First-principles data

| crystal | space group | system | theory | remark | direction-averaged hole mass mh (harmonic mean) [m_e] |
|---|---|---|---|---|---|
| Li3TaO4 | Pmn21 | -0.5% uniaxial strain along [001] | DFT-PBE | doubtful | 3.362 |
| Sb4AlP5 | R3m | - | DFT-r2SCAN | doubtful: the gap is so narrow that the bands may be inverted | 1.236 |